Simulation summary

MACE-MPA-0 (machine-learned potential) gives MgScIrCu [F-43m] (remark: without LO-TO splitting) an ω$_{max}$(Γ) of 264 cm^-1.